First-principles data

* vacancy-compensated 12.5 cation% Y-doped HfO2 in the polar Pca21 structure (3.12% of O sites vacant, layer-by-layer dopant filling of adjoining cation planes stacked along a), stress-free, Hf28Y4O62 cell, uniform polarization reversal with oxygen crossing the cation planes, through Pbcm: r2SCAN+rVV10 cell volume per cation at the saddle point 33.48 Å^3, calculated VBM–CBM gap (at the transition state) 4.0 eV
* O migration along the hcp Ru (11-21)[1-100] symmetric tilt GB: r2SCAN meta-GGA (remark: this method missed its lab check) energy of O in the substitutional position above its ground-state configuration there 0.07 eV, interstitial oxygen energy relative to the most stable oxygen state there 0.00 eV
* O vacancy with added N near the amorphous SiO2/amorphous InGaZnO4 interface, 2.2 Å into the amorphous InGaZnO4 from interface 1: r2SCAN meta-GGA (remark: one site in one model; the glass itself may hold the carrier; a nearby site is lower; a lower state of another sort isn't counted; includes a wider rearrangement of the stack; an unsure charge correction; the same calculation in HSE06 missed its lab check) thermodynamic charge-state transition energy (+4/+2) measured from the valence band top of amorphous InGaZnO4 0.66 eV
* H solute at the Cu Σ5(310)[001] STGB (fcc), interstitial, 2.47 solute atoms per nm²: LAK + Landauer transport (remark: the same calculation in r2SCAN missed its lab check on pure metals' clean boundaries; may not be converged) solute-induced increase in specific grain boundary resistance 0.059 fΩ m², specific resistance 0.216 fΩ m², mean reflection coefficient for electrons 19.8 %, Landauer conductance divided by cross-sectional area 0.9151 ×10¹⁵ S/m²
* gas-phase dissociative ionization e⁻ + Al(C5Me5)Me2 → AlMe2 + C5Me5⁺ + 2 e⁻: B2GP-PLYP-D3(BJ)//ωB97X-D3(BJ) (remark: not checked against measurements) Eth (thermochemical, 0 K) 10.00 eV
* alpha-quartz SiO2, Ge_Si–Sn_Si, charge 0: r2SCAN meta-GGA net Bader charge of one silicon atom located 3.5 Å from the centre of the defect 3.25 e, net Bader charge of one silicon atom located 3.6 Å from the centre of the defect 3.25 e, net Bader charge of one silicon atom located 3.8 Å from the centre of the defect 3.25 e, net Bader charge of one silicon atom located 4.0 Å from the centre of the defect 3.25 e, net Bader charge of one silicon atom located 4.1 Å from the centre of the defect 3.25 e, net Bader charge of one oxygen atom located 4.3 Å from the centre of the defect -1.63 e
* baddeleyite (ZrO2), N_O–H_i, charge -1, spin 1/2, on the O site with 3 Zr at a mean 2.09 Å, about C1 symmetry, nucleus: Zr with 7 O at 2.03 to 2.28 Å, 3.35 Å from the atom with the most spin: HSE06 hybrid DFT (remark: hardly checked against measurements for such a metal; this charge is never the stable one; the orbital term is left out, and may be large; the isotropic part lacks core polarization) anisotropic component (A∥ − A_iso)/2 of the ⁹¹Zr hyperfine tensor -1.74 MHz
* clean (110) facet of Mo, reaction [C6H5O]* + MoCl5 → Cl* + [C6H5O]MoCl4* at a full inhibitor layer of phenol (bound by phenol → C6H5O* + ½ H2; 2.6 per nm²), 1.54 nm² cell: rev-vdW-DF2//r2SCAN+rVV10 (remark: not checked against measurements) apparent activation energy relative to the separated reactants -0.37 eV, ΔEr for forming the adsorbed products from the non-interacting reactants -0.40 eV
* dissociative electron ionisation of isolated WCl5(OH) (products: WCl5, OH⁺, 2 e⁻): B2GP-PLYP-D3(BJ)//ωB97X-D3(BJ) (remark: not checked against measurements) Eth (thermochemical, 0 K) 15.95 eV
* 4L-MoSe2 (AbA/BcB/CaC/BcB), sites lettered from the bottom, anions in capitals: rev-vdW-DF2 with spin-orbit coupling (remark: not checked against measurements) vacuum-aligned VBM at Γ (upper-side vacuum) -5.196 eV, VBM weight on layer 1 from the bottom 5 %, VBM weight on layer 2 from the bottom 32 %, VBM weight on layer 3 from the bottom 50 %, VBM weight on layer 4 from the bottom 13 %, vacuum-aligned CBM at fractional position 0.56 along Γ→K (top-side vacuum reference) -4.283 eV
* ScF3 (100) facet at its site of sixfold coordination, reaction Sc* + 3 F* + Hacac(g) → Sc vacancy + ScF2(acac)(g) + HF(g) at a top Sc atom (originally bonded to 6 F), 1.62 nm² cell: RPBE//r2SCAN+rVV10 (remark: r2SCAN+rVV10 missed its lab check on which materials etch; includes a rearrangement of the surface; the vacancy's form may be peculiar to r2SCAN+rVV10) overall reaction energy, normalized per atom removed 3.53 eV
* anosovite-type Ta3N5, point defect Si_i: HSE06 hybrid DFT minimum Si–N interatomic distance in charge state +4 1.70 angstrom
* BAs in F-43m, antiphase domain boundary on (110), after sliding sideways from the ideal structure: HSE06 on r2SCAN geometries (remark: not checked against measurements) planar fault energy 332 mJ/m²
* gas-phase ion-pair formation e⁻ + SiH3(Me-amd) → SiH3⁺ + Me-amd⁻ + e⁻, Me-amd: N,N'-dimethylacetamidinato: ωB97M-V//ωB97X-D3(BJ) (remark: not checked against measurements) Eth (thermochemical, 0 K) 10.24 eV
* SiGe (F-43m) at a substitutional Bi doping level of 2.2×10²⁰ cm⁻³ (Si-site dopant fraction x = 0.926%), ordered alloy, periodic array of neutral dopants, at the undoped r2SCAN lattice, no spin-orbit coupling: TASK on r2SCAN geometries (remark: the same calculation in HSE06 missed its lab check; the Fermi level is uncertain) Fermi level with the valence band maximum set to zero 1.207 eV
* SiCl4 adsorbed at the fluorinated (0001) face of α-Al2O3, 15.3 bridging F per square nanometre, coverage 0.73 per nm², intact: HSE06-D3//r2SCAN+rVV10 (remark: not checked against measurements) binding energy to the surface (negative if bound) -0.45 eV
* gaseous Hf(NH2)2(NMe2)⁺, singlet, cation of: diamido(dimethylamido)hafnium: ωB97X-D3(BJ) q_Hirshfeld(Hf) 1.08 e, Hirshfeld partial charge of each amido group -0.07 e, q_Hirshfeld(NMe2) 0.06 e
* lone In atom on a substrate-free h-BN monolayer having a single vacancy at an N site, where it lands from below: r2SCAN+rVV10 atoms-in-molecules (AIM) charge on In 0.37 e, Hirshfeld-partitioned spin magnetization on In 0.00 μ_B, total magnetic moment 0 μ_B, shortest In–B interatomic distance 2.50 angstrom
* amorphous HfO2 with 6.7 OH per 100 Å² of surface, reaction [C5H7O2]* + Hf(OtBu)4 → OtBu* + [C5H7O2]Hf(OtBu)3* (Hf(OtBu)4 = tetrakis(tert-butoxo)hafnium) at a full inhibitor layer of acetylacetone (enol) (bound by Hacac + OH* → C5H7O2* + H2O; 3.3 per nm²), 1.19 nm² cell, gas at 10 Pa: transition-state theory on r2SCAN+rVV10 (remark: not checked against measurements; a higher saddle may lie on the way; an unconfirmed saddle; one patch of a glass that a learned potential made; with estimated vibrations) log10 of the fraction of impinging molecules that react at 250 °C -35.9
* unsupported (111) nanosheet comprising 5 cationic layers of orthorhombic Pca21-Hf0.5Zr0.5O2, polar axis c, Hf and Zr in alternate planes, in-plane lattice relaxed, with areas as cut, bare: r2SCAN+rVV10 (remark: this method missed its lab check) bulk-referenced out-of-plane strain between cation planes 1 and 2 (labeled from the face with positive bound polarization charge) 1.4 %, bulk-referenced out-of-plane strain between cation planes 2 and 3 (labeled from the face with positive bound polarization charge) 1.7 %, bulk-referenced out-of-plane strain between cation planes 3 and 4 (labeled from the face with positive bound polarization charge) 1.7 %, bulk-referenced out-of-plane strain between cation planes 4 and 5 (labeled from the face with positive bound polarization charge) 1.3 %
* dissociative electron ionisation of an isolated SnCl3(NH2) molecule into SnCl2(NH2)⁺, atomic chlorine and 2 outgoing electrons: CCSD(T)//ωB97X-D3(BJ) (remark: not checked against measurements) Eth (thermochemical, 0 K) 11.62 eV
* non-crystalline InGaZnO4 formed by cooling at 270 kelvin per picosecond, O atom (bonded to 1 Ga and 2 Zn; to 2 Ga and 2 Zn without the defect; 3.41 Å from the defect) at an O vacancy holding two H (charge +2; as one H on metal and a hydroxyl; the missing O was bonded to 1 In, 1 Ga and 2 Zn; nearest metals Ga at 1.8 Å, In at 2.1 Å, Zn at 2.4 Å, Zn at 2.5 Å and In at 3.5 Å): r2SCAN meta-GGA (remark: such values missed their lab check; a learned potential made the glass) ¹⁷O C_Q -4.37 MHz, asymmetry parameter of the nuclear quadrupole interaction 0.44
* Si0.5Ge0.5(100)(2×1) with one H per dimer atom, etch step (*Ge)2(*SiH)GeH + H2O(g) → (*Ge)2(*SiH)Ge(OH) + H2(g) (H2O replacing H), 1.22 nm² cell: r2SCAN+rVV10 (remark: one random arrangement of the alloy) length of the newly formed Ge-O bond in the product 1.80 angstrom
* free pair of neutral nitrogen and magnesium atoms, lowest electronic state found, relative to the separate atoms: scalar-relativistic PBE0 (remark: not checked against measurements) V(r = 0.3 Å) 917.0 eV, V(r = 0.35 Å) 640.1 eV, V(r = 0.4 Å) 454.6 eV, V(r = 0.45 Å) 327.7 eV, V(r = 0.5 Å) 240.1 eV, V(r = 0.6 Å) 135.4 eV
* zincite (ZnO), point defect N_i, net spin 0 μB at charge +3 and 1 μB at charge +2: r2SCAN + one-dimensional multiphonon theory with HSE06 coupling (remark: the same atoms are lower as another defect; a lower electronic state was found; one charge is never the lowest (negative U); one charge would lose its carrier to a band; from an extrapolated curve; other routes probably dominate; such values missed their lab check badly, and real capture can be far faster) direct non-radiative multiphonon capture cross-section for electrons at room temperature, defect initially in charge state +3 1.5e-16 cm²
* clean MgO(100) surface, N atom (bonded to 2 C and Hf, and to Mg of the surface; N-C 1.46 Å, N-Hf 2.07 Å, N-surface Mg 2.42 Å) of intact adsorbed Hf(NMe2)4, coverage 0.71 per nm²: r2SCAN ΔSCF on r2SCAN+rVV10 geometries (remark: its lab check passed, but had no case like this) N 1s binding energy (referenced to the vacuum level of the adsorbate-free surface, calibrated to one measured line) 402.79 eV
* amorphous Ta2O5 with 4.7 OH per nm², reaction O-[C5H13O2Si]* + Hf(NMe2)4 → O-Hf(NMe2)3* + [C5H13O2Si]NMe2 (Hf(NMe2)4 = tetrakis(dimethylamido)hafnium) at a full inhibitor layer of trimethoxy(propyl)silane (bound by Si(nPr)(OMe)3 + H* → SiC5H13O2* + CH4O; 1.6 per nm²), 1.27 nm² cell: r2SCAN+rVV10 (remark: not checked against measurements; an unconfirmed saddle; one patch of a glass that a learned potential made; the slab has a lower form) apparent activation energy relative to the separated reactants 0.77 eV, activation barrier relative to the adsorbed state 1.67 eV
* an isolated pair of neutral Zn and Y atoms, lowest electronic state found, relative to the separate atoms: scalar-relativistic LDA (remark: not checked against measurements) V(r = 0.6 Å) 1035.5 eV, V(r = 0.7 Å) 566.1 eV, V(r = 0.8 Å) 326.6 eV, V(r = 0.9 Å) 199.2 eV, V(r = 1 Å) 126.4 eV, V(r = 1.1 Å) 82.00 eV
* a-InGaZnO (In:Ga:Zn = 4:2:3), O atom (bonded to 3 In and 1 Zn; 3.40 Å from the defect) at interstitial H (charge -1; as a hydroxyl; nearest metals Zn at 2.4 Å, In at 2.6 Å, In at 2.6 Å, In at 3.0 Å and In at 3.0 Å): LAK on r2SCAN geometries (remark: such values missed their lab check; a learned potential made the glass; it may ionize in a larger cell; metals trap two of the electrons, and in HSE06 such forms are almost never as stable as charge +1; includes a lasting rearrangement of the glass; the sign means little, as η is near 1) ¹⁷O C_Q -2.96 MHz
* 4H-SiC, Mg_Si–V_C, 4H polytype, charge +1, spin 1/2, on the hexagonal site of Si and the quasi-cubic site of C, about C1 symmetry, nucleus: Si with 4 C at 1.86 to 1.89 Å, 1.86 Å from the atom with the most spin: DD-PBE0 on HSE06 geometries (remark: the isotropic part lacks core polarization) isotropic hyperfine interaction with the ²⁹Si nucleus 23.2 MHz, ²⁹Si dipolar hyperfine coupling T (A∥ = a_iso + 2T) -0.22 MHz
* HfSiO4 in I41/amd, vacancy of O next to a vacancy of Si, charge -3, spin 1/2, about Cs symmetry, nucleus: Si with 4 O at 1.63 Å, 2.93 Å from the atom with the most spin: PBEsol on HSE06 geometries site spin magnetisation (Voronoi-cell integration) 0.010 electrons
* amorphous ZrO2 on amorphous SiO2, O atom (bonded to 1 Si at 1.59 Å and 1 Zr at 2.07 Å with an angle of 127°; 0.5 Å into the amorphous ZrO2 from the interface) in a stack: HSE06 ΔSCF (remark: atoms' shifts narrowly missed their lab check; one small model of the interface) oxygen 1s binding energy minus its average over the interior of the amorphous ZrO2 layer 0.27 eV